According to r²SCAN+U, triclinic Na₂CoU₂(C₂O₄)₆·4H₂O (No. 2) has a shortest H–O distance of 0.97 Å, a shortest C–O distance of 1.23 Å, a shortest Co–O distance of 2.08 Å, a shortest Na–O distance of 2.32 Å and a shortest U–O distance of 2.37 Å.
At the r2SCAN meta-GGA level, orthorhombic NaBaPaO₄ (No. 74) shows a shortest Pa–O distance of 2.05 Å, a shortest Na–O distance of 2.46 Å and a shortest Ba–O distance of 2.50 Å.
At the r²SCAN+U level, trigonal LiCdMoF₆ (No. 163) shows a shortest Li–F distance of 2.02 Å, a shortest Mo–F distance of 2.07 Å and a shortest Cd–F distance of 2.24 Å.
At the r2SCAN meta-GGA level, hexagonal Sc₃Mn₃Ge₂Si (No. 189) shows a shortest Mn–Si distance of 2.52 Å, a shortest Mn–Ge distance of 2.61 Å and a shortest Sc–Si distance of 2.79 Å.
At the r²SCAN+rVV10 level, tetragonal Li₂SrSnSe₄ (No. 121) shows a shortest Sn–Se distance of 2.52 Å, a shortest Li–Se distance of 2.59 Å and a shortest Sr–Se distance of 3.23 Å.
According to r²SCAN+U, triclinic Sr₂MnMoO₆ (No. 1) has a shortest Mo–O distance of 1.86 Å, a shortest Mn–O distance of 1.90 Å and a shortest Sr–O distance of 2.51 Å.
According to r²SCAN+U, MnAl2TiO6 (R3) has a shortest Al–O distance of 1.85 Å, a shortest Ti–O distance of 1.92 Å and a shortest Mn–O distance of 2.06 Å.
According to r2SCAN meta-GGA, rhombohedral RhPt₈Ga₆ (No. 148) has a shortest Pt–Ga distance of 2.51 Å and a shortest Rh–Ga distance of 2.57 Å.